I4<sub>1</sub>/amd ZrSiO<sub>4</sub>(100)/R-3m Al<sub>4</sub>C<sub>3</sub>(0001) interface | r2SCAN+rVV10 | ideal work of separation: 0.906 J/m2 | shortest interatomic distance across the interface: 1.91 Å | potential step due to the interface dipole: -0.380 eV
Pnma Ni<sub>2</sub>Ge(101)/C2 BaTi<sub>2</sub>O<sub>5</sub>(10-1) contact | r2SCAN+rVV10 with HSE06 band edges (remark: this method failed a lab check: a barrier's change between two metals on one substrate) | n-type Schottky barrier: 1.22 eV | p-type Schottky barrier: 2.35 eV
Pnma GdAlO<sub>3</sub>(100)/Pca2<sub>1</sub> HfO<sub>2</sub>(110) interface | r2SCAN+rVV10 | ideal work of separation: 2.48 J/m2 | shortest interatomic distance across the interface: 2.06 Å | potential step due to the interface dipole: 0.220 eV
Mn<sub>4</sub>Fe<sub>3</sub>Al (#166) | r2SCAN meta-GGA | first-step mass gain due to Mg uptake: 16.4 %
WS<sub>2</sub>/GaSe van der Waals heterostructure | r2SCAN+rVV10 | binding energy between the layers: 14.8 meV/Å² | d<sub>interlayer</sub>: 3.52 Å | interface dipole barrier: 0.0493 eV
I4<sub>1</sub>/amd Sn(110)/P4/mbm Mo<sub>3</sub>B<sub>2</sub>(110) interface, coincidence cell 2 | r2SCAN+rVV10 | ideal work of separation: 2.93 J/m2 | shortest interatomic distance across the interface: 2.73 Å | work function of Sn minus that of Mo<sub>3</sub>B<sub>2</sub>: -0.368 eV
Pm-3n Mo<sub>3</sub>Si(100)/R-3m MgCN<sub>2</sub>(01-12) interface | r2SCAN+rVV10 (remark: this method failed a lab check: work of separation) | ideal work of separation: 1.17 J/m2
Fm-3m Rb<sub>2</sub>S(110)/P3<sub>2</sub>21 SiO<sub>2</sub>(01-11) stack, coincidence cell 2 | r2SCAN+rVV10 with HSE06 band edges | valence-band edge of Rb<sub>2</sub>S above that of SiO<sub>2</sub>: 5.25 eV | conduction-band edge of Rb<sub>2</sub>S above that of SiO<sub>2</sub>: 0.346 eV